## V3O4 (I41md)
r2SCAN+U results
formation energy: -2.4 eV per atom

## NiGe2O5 (Pmn21)
r2SCAN+U results
formation energy: -1.7 eV per atom

## Ag2RhSiSe5 (P-1)
r2SCAN+rVV10 results
formation energy: -0.3 eV per atom

## In2Sn3Si2 (P1), spin polarization neglected
r2SCAN results
formation energy: 0.1 eV per atom

## NaNi3O6 (Cm)
r2SCAN+U+rVV10 results
formation energy: -1.0 eV per atom

## HfNb3Fe3RuAl16 (P4mm)
r2SCAN results
formation energy: -0.4 eV per atom

## Co2MnO5(OH) (Pmn21)
r2SCAN+rVV10 results
formation energy: -1.5 eV per atom

## SrYO(BO3) (Pnma)
r2SCAN results
formation energy: -3.4 eV per atom